Within MACE-MPA-0 (machine-learned potential), ordered Sn$_{1.5}$Ge$_{0.5}$C (P3m1, #156) is found to have a V/N of 20.0 Å3/atom.